## In2Al4As3P3 (#156), -0.75% biaxial strain in the (0001) plane
optPBE-vdW results
conduction-band effective mass: 0.34 m_e

## Co9AgCu2 (#2)
r2SCAN results
density of states N(E) averaged over approximately E_F ± 0.4 eV: 0.802 states/eV per atom
spin polarisation in the vicinity of the Fermi level: -68.30 %
largest local spin magnetic moment μ_spin: 1.975 Bohr magnetons

## C16Co3CrNO14 (#11), at 4 GPa
rVV10 results
direction-averaged hole mass m_h (harmonic mean): 4.869 m_e

## La5Cd2Sn (#140), -2.4% biaxial strain in the (001) plane
HSE12s results
calculated E_gap: 0.00 eV

## InGaS3 (#169), -3% uniaxial strain along [0001]
r2SCAN results
direction-averaged hole mass m_h (harmonic mean): 1.618 m_e
energy difference ΔE with respect to the unstrained lattice: 3.983 meV per atom
uniaxial stress σ (positive in tension): -1.771 GPa

## WPO5 (C2/c)
PET-MAD-S 1.6 (machine-learned potential) results
remark: doubtful: it relaxed to a cell whose proportions differ from the given one's by over 8%
lowest zone-center optical phonon frequency (negative if imaginary): 68.77 cm-1

## TaFeB2 (#62), on the lattice of MoFeB2
PBEsol results
density of states N(E) averaged over approximately E_F ± 0.4 eV: 0.580 states/eV per atom

## AgAuS2 (C2/m), +2.25% biaxial strain in the (010) plane, other dimensions held
rev-vdW-DF2 results
reflectivity at 589 nm: 43.36 %
589 nm refractive index: 2.677
extinction coefficient k at 589 nm: 2.321
193 nm refractive index: 1.531
extinction coefficient k at 193 nm: 1.845

## InAl5N6 (#156), -3% biaxial strain in the (0001) plane
GLLB-SC results
remark: doubtful: the differences between the cells may be largely numerical noise or rounding
conduction-band effective mass: 0.48 m_e

## Lu3CP (#63)
BLYP results
density of states N(E) averaged over approximately E_F ± 0.2 eV: 0.755 states/eV per atom

## V6NiPd (Pm-3)
OFR2 results
V/N: 12.9 Å^3/atom

## GdSn3 (#123), -1.5% uniaxial strain along [110]
PBEsol results
average transverse strain: 0.515 %

## HgPb3Se2Te2 (#65), +1.2% biaxial strain in the (010) plane
SevenNet-l3i5 (machine-learned potential) results
energy difference ΔE with respect to the unstrained lattice: 3.015 meV per atom
mean in-plane stress σ_∥ (positive = tensile): 1.238 GPa

## InPF6 (#148)
PBEsol results
enthalpy of formation: -2.42 eV/atom

## MgZrCu4 (F-43m)
HSE06 results
calculated E_gap: 0.00 eV

## Al2SeSCl2 (#6), +2.4% uniaxial strain along [010], other dimensions held
MN12-SX results
strong-absorption onset (α = 10 μm⁻¹): 5.529 eV
reflectivity at 589 nm: 10.82 %
589 nm refractive index: 1.981
extinction coefficient k at 589 nm: 0.000
193 nm refractive index: 2.870
extinction coefficient k at 193 nm: 0.499

## Fe2CdSi (P4/mmm)
MACE-MPA-0 (machine-learned potential) results
lowest zone-center optical phonon frequency (negative if imaginary): 98.23 cm-1

## CoIn6 (#123), +2% uniaxial strain along [100], other dimensions held
HISS results
density of states N(E) averaged over approximately E_F ± 0.2 eV: 0.452 states/eV per atom
energy difference ΔE with respect to the unstrained lattice: 2.694 meV per atom
uniaxial stress σ (positive in tension): 1.933 GPa

## NbPt4Se8Te2 (#156), at 0.5 GPa
MS0 results
density of states N(E) averaged over approximately E_F ± 0.4 eV: 0.303 states/eV per atom

## VNiAs (Pnma), +3% uniaxial strain along [100]
r2SCAN results
V/N: 13.0 Å^3/atom

## Ti2NbMoSi4 (Pmmm)
PBEsol results
calculated E_gap: 0.00 eV

## MgNi2Sb (#225)
PBEsol results
elastic constant C44: 74.45 GPa
ν_VRH: 0.337
aggregate compressional wave velocity V_P: 4.967 km s⁻¹
transverse sound velocity v_t of the polycrystalline aggregate: 2.463 km s⁻¹
θ_D from the mean sound velocity: 340.0 K

## PbCd3S4 (Cm)
PBEsol+D3(BJ) results
remark: doubtful: it includes the strain energy of another functional's geometry
enthalpy of formation: -0.57 eV/atom

## Pt5NiAg4 (#123)
MACE-MPA-0 (machine-learned potential) results
bulk modulus: 148 GPa

## In3GaTe2Se2 (R3m), +2.4% biaxial strain in the (0001) plane, other dimensions held
rev-vdW-DF2 results
energy difference ΔE with respect to the unstrained lattice: 7.903 meV per atom
mean in-plane stress σ_∥ (positive = tensile): 1.629 GPa

## TiW2Al6 (#21), at 12 GPa
PBEsol+DMFT results
largest long-lived d-shell local moment in the paramagnetic state: 0.327 Bohr magnetons
maximum instantaneous local moment of a d shell: 1.676 Bohr magnetons
quasiparticle mass enhancement factor m*/m_b: 1.110

## In2AlP3 (#12), +0.75% biaxial strain in the (001) plane
PBEsol results
reflectivity at 589 nm: 57.54 %
589 nm refractive index: 4.369
extinction coefficient k at 589 nm: 3.511
193 nm refractive index: 0.864
extinction coefficient k at 193 nm: 2.544

## In6P3AsSb2 (P3m1)
r2SCAN results
calculated E_gap: 0.00 eV

## Sn2ZnN (#194)
PBEsol results
enthalpy of formation: 0.32 eV/atom

## C7H4BrNS (#4)
SevenNet-0+D3(BJ) (machine-learned potential) results
V/N: 12.1 Å^3/atom

## Mn3Pt12Cu (#123)
r2SCAN results
enthalpy of formation: -0.43 eV/atom

## VNi2Al (#123), +1% biaxial strain in the (001) plane
PBEsol results
lowest zone-center optical phonon frequency (negative if imaginary): 169.3 cm-1